Simulation summary

Q: What does r2SCAN ΔSCF on r2SCAN+rVV10 geometries give for a surface Hf atom (bonded to 6 O, and to N of the adsorbate; 1.2 Å below the adsorbate-free surface's top heavy atom) beside reacted SiMe2(NMe2)2 (split into C4H12NSi (on Hf and O) and C2H6N (on Hf)) on pristine monoclinic HfO2(-111) (coverage 0.76 per nm²) (remark: its lab check passed, but had no case like this; its calibration, in a metal, may not carry over; other products may be lower; less sure for a transition metal in a compound)?
A: The core-level Hf 4f7/2 binding energy (from the vacuum level of the adsorbate-free surface, calibrated to one measured line) is 21.03 eV.